formula	case	method	remark	result
S in place of Al at the Σ11 (113)[1-10] symmetric tilt boundary of an L1_2 Al3Sc bicrystal	solute swapped for an Al atom 1.4 Å from the plane of the boundary, one per 1.11 nm² of boundary area	r2SCAN meta-GGA	not checked against measurements	energy change on moving the solute from a substitutional site in bulk Al3Sc to the segregation site -0.86 eV
Si on the Sc site at the coincidence interface between Al3Sc(111) and N-terminated TaN(0001) in the WC structure	substitutional at the most loosely packed Sc site, 0.87 nm² per solute, 1:4 supercell matching, rotation 0°, in-plane strain in TaN of -1.6% and -1.6%	r2SCAN meta-GGA	not checked against measurements; an idealized interface, with no sites tried inside the TaN	energy change on moving the solute from a substitutional site in bulk Al3Sc to the segregation site -0.73 eV
substitutional Al on Sc sites at the Al3Sc(111)/TiN(111) interface (N-terminated TiN)	substituting on the most open Sc site, one antisite atom per 0.87 nm², matched at 1:4 surface cells, rotated by 0°, TiN strained by -3.4% and -3.4%	r2SCAN meta-GGA	not checked against measurements; an idealized interface, with no sites tried inside the TiN	energy change on moving the solute from a substitutional site in bulk Al3Sc to the segregation site -0.45 eV
P substituting for Al at the coincidence interface of Al3Sc(111) with O-terminated α-quartz SiO2(0001)	one solute atom per 0.87 nm², matched at 3:4 surface cells, rotated by 30°, SiO2 strained by 1.7% and 1.7%	RPBE	not checked against measurements; an idealized interface, with no sites tried inside the SiO2; the partner has distorted; a lower structure may exist	minimum segregation energy over all sites, relative to a substitutional site in bulk Al3Sc (negative if bound) -1.72 eV
S_Al substitutional defect at the Al3Sc(111)/Ru(0001) coincidence-lattice interface	1 solute per 0.87 nm², 3:13 surface unit cell match, twist angle 16.1°, Ru strain 2.7% and 2.7%	r2SCAN meta-GGA	not checked against measurements; an idealized interface, with no sites tried inside the Ru; the two sides sheared, so it depends on the coverage	minimum segregation energy over all sites, relative to a substitutional site in bulk Al3Sc (negative if bound) -1.03 eV